Computed values

AlGa2GdO6 [R3], on the lattice of InGa2AlO6 by PBEsol (remark: doubtful) → hole effective mass (harmonic mean over directions) 2.095 mₑ
ordered Ge0.25Si0.75O2 [C2], -1% uniaxial strain along [010] by PET-MAD-S 1.6 (machine-learned potential) → cell volume per atom 14 Å³ per atom